{"compound": "Yb4Ge3O9F6", "space_group": "Cmcm, #63", "method": "hybrid DFT (HSE06)", "calculated VBM–CBM gap [eV]": 4.60}
{"compound": "LaMgAgAl", "space_group": "F-43m", "method": "DFT (r2SCAN)", "stiffness coefficient c11 [GPa]": 82.0, "stiffness coefficient c12 [GPa]": 45.9, "stiffness coefficient c44 [GPa]": 30.1}